Calculated properties

With SG4, we obtain for the (110) surface of Co4AgAl5 in P4/mmm (8.0 Å film) a density of states within about 0.2 eV of the Fermi level of 0.624 states/eV per atom.
Calculations on Zn3HfMg2 in P4/mmm with r2SCAN+D3(BJ)-ATM+SOC yield a density of states within about 0.2 eV of the Fermi level of 0.359 states/eV per atom.
With PBEsol, we obtain for a CrHfSi(010) slab in Pnma (6.8 Å film) a density of states within about 0.2 eV of the Fermi level of 0.708 states/eV per atom.
Calculations on an Au4Si(100) slab in C2221 (11.7 Å film) with r2SCAN+SOC yield a density of states within about 0.2 eV of the Fermi level of 0.210 states/eV per atom.
With r2SCAN+SOC, we obtain for TiPt5 in Cmmm a density of states within about 0.2 eV of the Fermi level of 0.742 states/eV per atom.
Calculations on a (100) film of MoIr8 (about 8 Å thick ({110} on the underlying cubic axes), with Pd for the outermost Ir) with PBEsol (remark: doubtful) yield a density of states within about 0.2 eV of the Fermi level of 1.233 states/eV per atom.
Calculations on an AlCa2Si(010) slab in Amm2 (11.1 Å film) with r2SCAN+D3(BJ)-ATM yield a density of states within about 0.2 eV of the Fermi level of 0.389 states/eV per atom.
With PBEsol, we obtain for a CuAgScY(110) slab in F-43m (9.7 Å film) a density of states within about 0.2 eV of the Fermi level of 0.953 states/eV per atom.